First-principles data

compound & space group & functional & result \\
\hline
CuIn4SbS8 & R3m & r²SCAN & interband absorption edge 1.61 eV; solar-weighted absorptance of an optically thick sample 71 %; light transmittance τ_v of a 10 nm layer 55 %; spectral width of the hyperbolic regime 0.00 eV; average interband contribution to Im(ε) in the 800–2500 nm range 0.45 \\
YPS & Pnma & r²SCAN & interband absorption edge 0.54 eV; solar-weighted absorptance of an optically thick sample 66 %; light transmittance τ_v of a 10 nm layer 46 %; spectral width of the hyperbolic regime 0.00 eV; average interband contribution to Im(ε) in the 800–2500 nm range 2.8 \\
EuNpO4 & R-3m & r2SCAN+U & interband absorption edge 1.04 eV; solar-weighted absorptance of an optically thick sample 79 %; light transmittance τ_v of a 10 nm layer 69 %; average interband contribution to Im(ε) in the 800–2500 nm range 0.64 \\
VFeNiAl & F-43m & r²SCAN & interband absorption edge 0.45 eV; solar-weighted absorptance of an optically thick sample 42 %; light transmittance τ_v of a 10 nm layer 12 %; average interband contribution to Im(ε) in the 800–2500 nm range 28 \\
Cu2ZrSb2O4Se2 & I4/mmm & r²SCAN & interband absorption edge 0.70 eV; solar-weighted absorptance of an optically thick sample 61 %; light transmittance τ_v of a 10 nm layer 40 %; spectral width of the hyperbolic regime 0.00 eV; average interband contribution to Im(ε) in the 800–2500 nm range 6.0 \\
Li3CmBi2 & P-3m1 & r²SCAN & interband absorption edge 0.78 eV; solar-weighted absorptance of an optically thick sample 58 %; light transmittance τ_v of a 10 nm layer 30 %; spectral width of the hyperbolic regime 0.00 eV; average interband contribution to Im(ε) in the 800–2500 nm range 6.1 \\
CuScGeTe3 & Cmcm & r2SCAN+rVV10 & interband absorption edge 0.36 eV; solar-weighted absorptance of an optically thick sample 55 %; light transmittance τ_v of a 10 nm layer 19 %; spectral width of the hyperbolic regime 0.00 eV; average interband contribution to Im(ε) in the 800–2500 nm range 4.3 \\
AgAuTa2S4 & P-3m1 & r²SCAN & interband absorption edge 0.70 eV; solar-weighted absorptance of an optically thick sample 61 %; light transmittance τ_v of a 10 nm layer 32 %; spectral width of the hyperbolic regime 0.00 eV; average interband contribution to Im(ε) in the 800–2500 nm range 7.1 \\
MgSnTe2 & R-3m & r2SCAN+rVV10 & interband absorption edge 1.47 eV; solar-weighted absorptance of an optically thick sample 54 %; light transmittance τ_v of a 10 nm layer 17 %; spectral width of the hyperbolic regime 0.00 eV; average interband contribution to Im(ε) in the 800–2500 nm range 0.26 \\
CaSn2P2 & R-3m & r2SCAN+rVV10 & interband absorption edge 0.53 eV; solar-weighted absorptance of an optically thick sample 55 %; light transmittance τ_v of a 10 nm layer 28 %; spectral width of the hyperbolic regime 0.00 eV; average interband contribution to Im(ε) in the 800–2500 nm range 6.8 \\
cadmium selenide & Fm-3m & r²SCAN & interband absorption edge 1.84 eV; solar-weighted absorptance of an optically thick sample 68 %; light transmittance τ_v of a 10 nm layer 55 %; average interband contribution to Im(ε) in the 800–2500 nm range 0.02 \\
NiSi4P4 & P1 & r²SCAN & interband absorption edge 0.31 eV; solar-weighted absorptance of an optically thick sample 58 %; light transmittance τ_v of a 10 nm layer 28 %; spectral width of the hyperbolic regime 0.00 eV; average interband contribution to Im(ε) in the 800–2500 nm range 8.6 \\
SrCa2B18 & P4/mmm & r²SCAN & interband absorption edge 2.42 eV; solar-weighted absorptance of an optically thick sample 72 %; light transmittance τ_v of a 10 nm layer 70 %; spectral width of the hyperbolic regime 0.00 eV; average interband contribution to Im(ε) in the 800–2500 nm range 0.01 \\
AgTaS3 & Cmcm & r²SCAN & interband absorption edge 0.34 eV; solar-weighted absorptance of an optically thick sample 65 %; light transmittance τ_v of a 10 nm layer 45 %; spectral width of the hyperbolic regime 0.00 eV; average interband contribution to Im(ε) in the 800–2500 nm range 2.5 \\
YBiPdSe3 & Cmcm & r2SCAN+rVV10 & interband absorption edge 0.75 eV; solar-weighted absorptance of an optically thick sample 58 %; light transmittance τ_v of a 10 nm layer 28 %; spectral width of the hyperbolic regime 0.00 eV; average interband contribution to Im(ε) in the 800–2500 nm range 4.2 \\
Li2ZrP2 & P-3m1 & r²SCAN & interband absorption edge 0.76 eV; solar-weighted absorptance of an optically thick sample 58 %; light transmittance τ_v of a 10 nm layer 35 %; spectral width of the hyperbolic regime 0.00 eV; average interband contribution to Im(ε) in the 800–2500 nm range 8.1 \\
Bi2Ge3S6 & R3m & r2SCAN+rVV10 & interband absorption edge 0.37 eV; solar-weighted absorptance of an optically thick sample 56 %; light transmittance τ_v of a 10 nm layer 25 %; spectral width of the hyperbolic regime 0.00 eV; average interband contribution to Im(ε) in the 800–2500 nm range 9.4 \\
Ca3BiP & P2/m & r2SCAN+rVV10 & interband absorption edge 1.19 eV; solar-weighted absorptance of an optically thick sample 66 %; light transmittance τ_v of a 10 nm layer 39 %; spectral width of the hyperbolic regime 0.00 eV; average interband contribution to Im(ε) in the 800–2500 nm range 0.99 \\
Cs2In3 & I4/mmm & r²SCAN & interband absorption edge 0.40 eV; solar-weighted absorptance of an optically thick sample 49 %; light transmittance τ_v of a 10 nm layer 24 %; spectral width of the hyperbolic regime 0.00 eV; average interband contribution to Im(ε) in the 800–2500 nm range 13 \\
lautite (CuAsS) & - & r²SCAN & interband absorption edge 0.44 eV; solar-weighted absorptance of an optically thick sample 63 %; light transmittance τ_v of a 10 nm layer 37 %; spectral width of the hyperbolic regime 0.00 eV; average interband contribution to Im(ε) in the 800–2500 nm range 6.2 \\
Mg2Ti2Pt3 & R3m & r²SCAN & interband absorption edge 0.34 eV; plasmonic FOM (−Re ε/Im ε) at 633 nm 0.29; solar-weighted absorptance of an optically thick sample 41 %; light transmittance τ_v of a 10 nm layer 28 %; spectral width of the hyperbolic regime 0.00 eV; average interband contribution to Im(ε) in the 800–2500 nm range 50 \\
La4Sb2N2S & C2/m & r2SCAN+rVV10 & interband absorption edge 0.49 eV; solar-weighted absorptance of an optically thick sample 69 %; light transmittance τ_v of a 10 nm layer 50 %; spectral width of the hyperbolic regime 0.00 eV; average interband contribution to Im(ε) in the 800–2500 nm range 2.1 \\
Ba3CrN3 & P63/m & r²SCAN & interband absorption edge 0.60 eV; solar-weighted absorptance of an optically thick sample 76 %; light transmittance τ_v of a 10 nm layer 58 %; spectral width of the hyperbolic regime 0.35 eV; average interband contribution to Im(ε) in the 800–2500 nm range 3.8 \\
CeHf2N4 & Cmcm & r²SCAN & interband absorption edge 0.97 eV; solar-weighted absorptance of an optically thick sample 63 %; light transmittance τ_v of a 10 nm layer 34 %; spectral width of the hyperbolic regime 0.00 eV; average interband contribution to Im(ε) in the 800–2500 nm range 2.6 \\
AsP & P-3m1 & r2SCAN+rVV10 & interband absorption edge 1.79 eV; solar-weighted absorptance of an optically thick sample 68 %; light transmittance τ_v of a 10 nm layer 52 %; spectral width of the hyperbolic regime 0.00 eV; average interband contribution to Im(ε) in the 800–2500 nm range 0.00 \\
Li3HoSb2 & P-3m1 & r²SCAN & interband absorption edge 1.17 eV; solar-weighted absorptance of an optically thick sample 59 %; light transmittance τ_v of a 10 nm layer 30 %; spectral width of the hyperbolic regime 0.00 eV; average interband contribution to Im(ε) in the 800–2500 nm range 1.9 \\
KAu3Si2 & C2/m & r²SCAN & interband absorption edge 0.37 eV; solar-weighted absorptance of an optically thick sample 54 %; light transmittance τ_v of a 10 nm layer 26 %; spectral width of the hyperbolic regime 0.00 eV; average interband contribution to Im(ε) in the 800–2500 nm range 12 \\
vacancy-ordered double perovskite rubidium hexaiodopalladate & - & r2SCAN+rVV10 & interband absorption edge 0.63 eV; plasmonic FOM (−Re ε/Im ε) at 633 nm 0.23; solar-weighted absorptance of an optically thick sample 71 %; light transmittance τ_v of a 10 nm layer 85 %; average interband contribution to Im(ε) in the 800–2500 nm range 7.4 \\
LiIn2PaTe4 & P2/m & r2SCAN+rVV10 & interband absorption edge 0.56 eV; solar-weighted absorptance of an optically thick sample 60 %; light transmittance τ_v of a 10 nm layer 30 %; spectral width of the hyperbolic regime 0.00 eV; average interband contribution to Im(ε) in the 800–2500 nm range 4.0 \\
CaAu2P4 & Fddd & r²SCAN & interband absorption edge 0.65 eV; solar-weighted absorptance of an optically thick sample 64 %; light transmittance τ_v of a 10 nm layer 36 %; spectral width of the hyperbolic regime 0.00 eV; average interband contribution to Im(ε) in the 800–2500 nm range 1.5 \\
YScAg2Ge2 & P3m1 & r²SCAN & interband absorption edge 0.33 eV; solar-weighted absorptance of an optically thick sample 49 %; light transmittance τ_v of a 10 nm layer 17 %; spectral width of the hyperbolic regime 0.00 eV; average interband contribution to Im(ε) in the 800–2500 nm range 14 \\
Sn3As2Te6 & P-3 & r2SCAN+rVV10 & interband absorption edge 0.36 eV; solar-weighted absorptance of an optically thick sample 50 %; light transmittance τ_v of a 10 nm layer 19 %; spectral width of the hyperbolic regime 0.00 eV; average interband contribution to Im(ε) in the 800–2500 nm range 13 \\